Computed values

| formula | symmetry | case | method | remark | result |
|---|---|---|---|---|---|
| YSb | Pm-3m | on the lattice of LaSb | r2SCAN meta-GGA | - | mean distance to the nearest neighbour 3.440 Å; mean distance from the Y site to its 8 nearest neighbours 3.440 Å |
| GeNiTi | P$\bar{6}$2m | pressurized to 10 GPa | r2SCAN meta-GGA | - | volume 13.0 Å³/atom |
| NbO$_{8}$ScTaY | P2 | - | MACE-MPA-0 (machine-learned potential) | - | volume 12.6 Å³/atom |
| Au$_{2}$MnSn | Fm$\bar{3}$m | - | PBEsol+DMFT | - | largest lasting moment of a d shell in the paramagnet 3.793 μB; largest instantaneous moment of a d shell 3.876 μB |
| CO$_{2}$ | Pnma | pressurized to 1 GPa | rVV10 | - | theoretical band gap 6.37 eV |
| C12H6Se6 | C2/c | at 6 GPa | rVV10 | - | lowest optical phonon at the zone centre (negative if imaginary) 50.77 cm⁻¹ |
| IrTl2BiO8 | Cmmm | - | DFT (PBEsol) | doubtful | formation energy -0.78 eV/atom |
| Cd2HgZnS4 | Cm | - | DFT (PBEsol) | - | hole mass (harmonic mean over directions) 0.220 m_e |